{"formula": "SnGe9Si6", "sg": "R3m", "case": "neutral Ge vacancy (site 2 of 9), 48-atom cell, from the pure elements", "xc": "MACE-MPA-0 (machine-learned potential)", "formation energy [eV]": 2.19}
{"formula": "trigonal TaNb2CN2", "sg": "P3m1, no. 156", "case": "neutral Nb-site vacancy (VNb) (site 1 of 4), relative to the pure elements, supercell of 48 atoms", "xc": "PET-OMat-S (machine-learned potential)", "formation energy [eV]": 3.21}
{"formula": "cubic Rh7Ga", "sg": "Fm-3m, no. 225", "case": "neutral Rh-site vacancy (VRh) (next to 12 Rh), 32-atom host supercell, Ga-rich regime", "xc": "SevenNet-0 (machine-learned potential)", "formation energy [eV]": 1.03}
{"formula": "triclinic La6GeP2Te3", "sg": "P-1, no. 2", "case": "neutral La-site vacancy (VLa) (next to 2 Ge, 1 P and 3 Te), relative to the pure elements, supercell of 36 atoms", "xc": "SG4", "remark": "doubtful: it includes the strain energy of another functional's geometry", "formation energy [eV]": 4.47}
{"formula": "monoclinic CdHg2Zn3Te6", "sg": "Cm, no. 8", "case": "neutral Zn-site vacancy (VZn) (site 1 of 3), relative to the pure elements, supercell of 36 atoms", "xc": "r²SCAN", "formation energy [eV]": 2.46}
{"formula": "orthorhombic Nb12Al3Sn", "sg": "Pmmm, no. 47", "case": "neutral Al-on-Nb antisite (AlNb) (site 2 of 5), relative to the pure elements, supercell of 32 atoms", "xc": "optPBE-vdW", "remark": "doubtful: it includes the strain energy of another functional's geometry", "formation energy [eV]": -0.26}
{"formula": "tetragonal Mg3Sc4Rh", "sg": "P4/mmm, no. 123", "case": "neutral Sc-site vacancy (VSc) (12-fold site), relative to the pure elements, supercell of 32 atoms", "xc": "GGA-PBEsol", "formation energy [eV]": 1.52}
{"formula": "Cd5Se4Te", "sg": "I-4", "case": "neutral Se vacancy, 30-atom cell, from the pure elements", "xc": "SevenNet-0+D3(BJ) (machine-learned potential)", "formation energy [eV]": 2.55}